First-principles data

compound; space group; case; method; remark; result
TaMo; C2/m; (010) surface, 9.0 Å film; DFT (PBEsol); -; surface energy per unit area 2.95 J m⁻²
ordered Cd₀.₂₅Zn₀.₇₅S₀.₇₅Se₀.₂₅; Pmm2; As replacing Se, 1 in 4; vdW-DF; doubtful; "net spin magnetic moment per cell 0.259 μ_B; largest atomic spin magnetic moment 0.094 μ_B"
V₆Mo; R3̄; (112̄0) facet, 11.1 Å film; vdW-DF-cx; -; work function 4.24 eV
Cu₂SiSe₃; Cmc2₁; (1 0 0) facet, 5.7 Å film; DFT (PBEsol); -; surface energy per unit area 0.26 J m⁻²
Sr3Ta4O12; Im-3; neutral B interstitial, 38-atom cell, from the pure elements; DFT (PBEsol); -; formation enthalpy 3.85 eV
WTiSn₂S₈; C2/m; neutral S interstitial, 24-atom cell, from the pure elements; DFT (PBEsol); doubtful: the cell's symmetry or starting geometry may have kept it from a lower structure; formation enthalpy 2.11 eV
Hf₄SiP; P4/mcc; Zr replacing Hf, 1 in 16; hybrid DFT (HSE06); -; average DOS within approximately ±0.4 eV of the Fermi level 0.288 states/eV per atom
SrAgAl₂Si; Imm2; (0 1 0) facet, 10.9 Å film; HSE12s; -; average DOS within approximately ±0.2 eV of the Fermi level 0.330 states/eV per atom